Calculated properties

compound & symmetry & method & result \\
\hline
Cu$_{3}$Au$_{2}$Zn$_{3}$ & #47 & DFT-r2SCAN & elastic constant (C11) 168 GPa; elastic constant (C12) 124 GPa; elastic constant (C13) 130 GPa; elastic constant (C22) 167 GPa; elastic constant (C23) 131 GPa; elastic constant (C33) 165 GPa \\
MgSnBi2 & I-42d, tetragonal & r²SCAN+rVV10 & reflectance (450 nm) 42 %; reflectance (550 nm) 38 %; reflectance (633 nm) 35 %; reflectance (650 nm) 35 % \\